Sb2STe2, As at the Te position (site 1 of 4) in a sheet, 1 out of 8 by GGA-PBEsol (remark: doubtful) -> workfunction 5.36 eV